According to r2SCAN, rhombohedral Ba4Mn3O12Sc(0001) surface [R-3m] (top layer 3 O, then Ba and Mn and, on the other side, top layer Mn, then Ba) has an average surface energy of the two slab faces of 1.43 J/m^2 and a mean direction-averaged surface stress (tensile positive) of -0.9 N/m. At the r2SCAN level, orthorhombic CaGaIr2La(001) surface [Imm2] (top layer Ca, then Ir2Ga and, on the other side, top layer La, then Ir2Ga) shows an average surface energy of the two slab faces of 0.88 J/m^2 and a mean direction-averaged surface stress (tensile positive) of 1.9 N/m. According to r2SCAN, tetragonal AsCr2(110) surface [P4/nmm] (top layer Cr, then CrAs and, on the other side, top layer CrAs, then Cr) has an average surface energy of the two slab faces of 1.10 J/m^2 and a mean direction-averaged surface stress (tensile positive) of 0.9 N/m. At the r2SCAN+rVV10 level, hexagonal rubidium magnesium chloride(10-11) surface [P63/mmc] (top layer Cl (out of RbCl3), then RbCl and, on the other side, top layer RbCl2 (out of RbCl3), then RbCl) shows an average surface energy of the two slab faces of 0.34 J/m^2, an empty surface state depth below EC of 0.22 eV and a mean direction-averaged surface stress (tensile positive) of 0.1 N/m. According to r2SCAN, Heusler AlPd2Zr(100) surface (top layer 2 Pd, then ZrAl and, on the other side, top layer ZrAl, then 2 Pd) has an average surface energy of the two slab faces of 1.88 J/m^2 and a mean direction-averaged surface stress (tensile positive) of 2.7 N/m. At the r2SCAN+rVV10 level, the (0001) surface of laitakarite (Bi4Se3) [R-3m] (top layer Bi, then Bi and, on the other side, top layer Se, then Bi) shows an average surface energy of the two slab faces of 0.21 J/m^2 and a mean direction-averaged surface stress (tensile positive) of 0.7 N/m. According to r2SCAN, the (001) surface of karrooite (magnesium dititanate) (top layer O, then TiO and, on the other side, top layer MgO, then O) has an average surface energy of the two slab faces of 1.05 J/m^2, an empty surface state depth below EC of 0.23 eV and a mean direction-averaged surface stress (tensile positive) of -0.2 N/m. According to r2SCAN+rVV10, the (210) surface of In3AlAs4 [P-43m] (ending in As over 2 In and, on the other side, ending in As over InAl) has an average surface energy of the two slab faces of 0.97 J/m^2 and a mean direction-averaged surface stress (tensile positive) of 1.5 N/m. At the r2SCAN level, trigonal GaInLa2Pd4(0001) surface [P-3m1] (top layer Pd, then In and, on the other side, top layer La, then Pd and Ga) shows an average surface energy of the two slab faces of 1.10 J/m^2 and a mean direction-averaged surface stress (tensile positive) of 0.5 N/m. At the r2SCAN level, trigonal O6PtSbSr(10-10) surface [P312] (top layer SrO2, then Pt and, on the other side, top layer Sb, then 2 O) shows an average surface energy of the two slab faces of 1.34 J/m^2 and a mean direction-averaged surface stress (tensile positive) of -0.5 N/m. According to r2SCAN, cubic CGaSc3(111) surface [Pm-3m] (top layer C, then Sc3Ga and, on the other side, top layer Sc3Ga, then C) has an average surface energy of the two slab faces of 2.31 J/m^2 and a mean direction-averaged surface stress (tensile positive) of 0.1 N/m. At the r2SCAN level, monoclinic N2Ti5(100) surface [C2/c] (top layer Ti, then Ti and N and, on the other side, top layer Ti, then N) shows an average surface energy of the two slab faces of 2.39 J/m^2 and a mean direction-averaged surface stress (tensile positive) of 1.2 N/m.